First-principles data

Q: What does r2SCAN+rVV10 give for tetragonal MnLiSb (P4/nmm)?
A: The calculated smallest direct band-gap energy Eg,dir is 1.25 eV.

Q: What does hybrid DFT (HSE06) give for KLaTe2 (R-3m)?
A: The calculated smallest direct band-gap energy Eg,dir is 2.85 eV.